Computed values

Calculations on the band of the O-H stretch of OH bonded to Hf (one mode per cell) at the reacting site before the step O-H* + SiH3(NSi2H6) → O-SiH3* + disilazane on hydroxylated (1̄11) surface of monoclinic HfO₂ with 2.3 terminal OH/nm² and 2.3 bridging OH/nm² (slab model with a cell area of 1.3 nm²) with DFT-PBEsol (remark: such values missed their lab check in r2SCAN+rVV10) yield a harmonic vibrational wavenumber ν̃ of 3704 cm⁻¹.

With DFT-HSE06, we obtain for F on O's site next to a vacancy of O in α-quartz SiO2 in P3221 (net spin 1 μB at charge +2 and 0 μB at charge +1, in a metastable form at charge +1) (remark: one charge is never the lowest (negative U); the pair isn't bound at some charges) a configuration-coordinate difference ΔQ between the q = +2 and q = +1 equilibrium geometries of 3.67 amu^½ Å and a maximum displacement of any atom between the q = +2 and q = +1 geometries of 0.56 Å.

Calculations on wurtzite AlN with Li on 4.17% of the cation sites and Si on 8.33% of the cation sites (stress-free, one quasi-random Al42Si4Li2N48 cell, uniform polarization reversal through the layered hexagonal structure) with r²SCAN+rVV10 (remark: this method missed its lab check; real films switch at far lower fields) yield an intrinsic coercive field from the maximum slope of the switching path, forward of 31.7 MV/cm and an intrinsic coercive field from max. dE/dP along the path, backward switching of 32.0 MV/cm.

With optB88-vdW//rev-vdW-DF2, we obtain for Ti(CH₃)Cl₃ on Al-terminated Al₃Ti(110) with 10.0 Cl atoms per nm² preadsorbed (periodic surface cell of 1.4 square nanometres) (remark: the same calculation in rev-vdW-DF2 missed its lab check on clean surfaces; the surface itself rearranges; an adsorbed state may be short-lived; the layer has a lower arrangement that the search missed; may include a further rebuilding of the surface; the clean surface was searched harder than the layer; it binds differently on the clean surface) an E_ads − E_ads(clean surface), positive if weaker of 1.66 eV.

With r²SCAN with semicore states, we obtain for a Zn atom (bonded to 4 O at 1.97 to 2.02 Å) in amorphous In-Zn oxide (In:Zn = 1:1) (defect-free, quenched sample 6) (remark: such values missed their lab check; a learned potential made the glass) a ⁶⁷Zn quadrupole coupling constant (C_Q) of -9.2 MHz.

Calculations on ruthenium incorporated on the aluminum sublattice (Ru_Al) in normal spinel magnesium aluminium oxide with DFT-r2SCAN (remark: the spin is unsure) yield a number of unpaired spins in charge state +2 of 3, a number of unpaired spins in charge state +1 of 2, a number of unpaired spins in charge state 0 of 1, a number of unpaired spins in charge state -1 of 0.0, a local magnetic moment on the Ru atom in charge state +2, within its PAW sphere of 2.18 Bohr magnetons and a local magnetic moment on the Ru atom in charge state +1, within its PAW sphere of 1.63 Bohr magnetons.

Calculations on an ordered monolayer of the alkene C8H8 (Si-H* + R-CH=CH2 → Si-CH2CH2R*, R = phenyl) on hydrogen-terminated silicon (110) surface with a single hydrogen atom on every outermost silicon atom with optB88-vdW on rev-vdW-DF2 geometries (remark: not checked against measurements; a small difference, which magnifies errors) yield a ΔE_rxn per additional molecule for a coverage change from 3.19 to 4.79 nm⁻² (exothermic if negative) of -1.8 eV.

Calculations on the reaction Ba(CO)* + 2 F* → Ba vacancy + BaF2(CO)(g) at a top Ba atom (originally bonded to 7 F) on BaF₂(111) surface (in-plane supercell area: 1.48 nm2) with ωB97M-V//r²SCAN+rVV10 (remark: not checked against measurements) yield a desorption energy (E_des) of the etch product of 6.14 eV.

Calculations on O adsorbed on Sc-terminated ScSi(010) (axes c < a < b, the most weakly bound atom of an adsorbed layer of 10.3 O atoms/nm² (6 per cell), with the others left on the surface, most stable site) with rev-vdW-DF2 (remark: metastable, as a structure with a displaced host atom lies lower) yield a largest O-induced displacement of a host atom (all O atoms in the cell combined) of 0.90 Å and an E_strain of the host lattice (whole cell, due to all O atoms) of 5.05 eV.

Calculations on Hf on Al's site next to S on N's site in wurtzite AlN in P63mc (charge +1, spin 1/2, about Cs symmetry, nucleus: Hf with 4 N at 2.03 to 2.40 Å and 1 S at 2.41 Å, part of the defect and with the most spin) with PBEsol on HSE06 geometries yield a net unpaired spin inside the atomic Voronoi polyhedron of 0.447 electrons.

With PBEsol + harmonic transition-state theory on rescaled r²SCAN geometries and vibrations, we obtain for an added oxygen atom in amorphous W₄N (averaged over the simulated samples, no tunneling contribution) (remark: not checked against measurements; a site's energy may be too low, if the glass itself settled; a most stable site has a host atom moved to another place, and a lower one may have been missed; the glass itself settled at a site, which makes this unsure; a cell of the glass isn't fully settled; the settled glass's own saddles weren't calculated, which makes the barrier unsure; the search's rougher settings may have chosen the wrong site or path; for H in metallic glasses such barriers are mostly above the measured ones; a learned potential made the glass; may be off by several orders of magnitude) a log₁₀[D(25 °C)/(m²/s)] of -43.5, a log₁₀[D(100 °C)/(m²/s)] of -36.1 and a log₁₀[D(400 °C)/(m²/s)] of -22.9.

Calculations on hafnium diffusing by the vacancy mechanism in cubic Mo₃Si (trimolybdenum silicide) in No. 223 (occupying the Mo lattice site, associated with a missing Mo atom) with PBEsol on r²SCAN geometries (remark: not checked against measurements) yield a solute–vacancy binding enthalpy at 0 K (positive when the pair is bound) of 0.52 eV.